Computed values

According to DFT-PBEsol, Ti₃MoSi₂ [Fmm2, no. 42] has a volume per atom of 14.8 Å³ per atom.
According to DFT-HSE06, ZnCd₂HgS₃Se [Pm, no. 6] has a volume per atom of 25.0 Å³ per atom.
According to SCAN+rVV10, CuInZrSe₃ [P2₁/m, no. 11] has a volume per atom of 23.9 Å³ per atom.
At the DFT-HSE06 level, Sr₅LaMg₂Ag₄ [I4/mmm, no. 139] shows a volume per atom of 32.3 Å³ per atom.
According to DFT-HSE06, Tl2HSCl [P4mm] has a volume per atom of 26.7 Å³ per atom.
According to DFT-PBEsol, PbSiGe₆ [I4̄, no. 82] ((001)-plane biaxial strain: +1%) has a volume per atom of 24.6 Å³ per atom.
According to SOGGA, Ta2NiAl3 [P63/mmc] (at 10 GPa) has a volume per atom of 13.7 Å³ per atom.
According to PET-MAD-S 1.6 (machine-learned potential), Cs₂TiSe₃ [Cmcm, no. 63] ((010)-plane biaxial strain: +1%) has a volume per atom of 35.6 Å³ per atom.